First-principles data

1. wurtzite GaN [P63mc], P on N's site next to interstitial Be, charge +1, spin 1/2, about Cs symmetry, nucleus: Ga with 3 N at 1.92 Å and 1 P at 2.24 Å, 4.3 Å from the atom with the most spin: PBEsol on HSE06 geometries (remark: this charge is never the stable one) C_Q(⁶⁹Ga) 26.6 MHz, N↑ − N↓ in the atom's Voronoi cell 0.019 electrons